{"compound": "Ti2Ir2In", "space_group": "P4/mbm", "method": "MACE-MPA-0 (machine-learned potential)", "G_Hill [GPa]": 63.02, "Young's modulus (Voigt–Reuss–Hill average) [GPa]": 166.8, "elastic modulus C11 [GPa]": 230.3, "elastic modulus C12 [GPa]": 152.1, "elastic modulus C13 [GPa]": 89.76, "elastic modulus C33 [GPa]": 290.2}